With PBE+D3(BJ), we obtain for trigonal titanium tin sulfide TiSnS4 (P-3m1) (remark: doubtful: the gap is so narrow that the bands may be inverted) a mean electron effective mass of 0.67 electron masses.
With r²SCAN, we obtain for rhombohedral rubidium nickel hafnium fluoride Rb2Ni3HfF12 (R-3m) a largest spin moment on one atom of 1.770 μB.
With RPBE, we obtain for cubic magnesium gallium arsenide Mg3GaAs (Pm-3m) a density of states within about 0.2 eV of the Fermi level of 0.604 states/eV per atom, a shear modulus (Hill average) of 12.51 GPa, a Young's modulus (Hill average) of 33.30 GPa, an elastic constant C11 of 67.64 GPa, an elastic constant C12 of 15.51 GPa and an elastic constant C44 of 7.28 GPa.
Calculations on NiAs-type PtBi (P63/mmc) (at a pressure of 3 GPa) with GGA-PBEsol yield a lattice constant a of 4.327 Å, a lattice constant c of 5.456 Å, a density of 15.17 g/cm³, a mean distance to the nearest neighbour of 2.787 Å, a shortest distance from Bi to its first shell of neighbours of 2.846 Å and a longest distance from Bi to its first shell of neighbours of 2.846 Å. In experiments on PtBi (NiAs type, P63/mmc) at ambient pressure, a = 4.315, c = 5.49 Å (powder, 298 K, X-ray diffraction).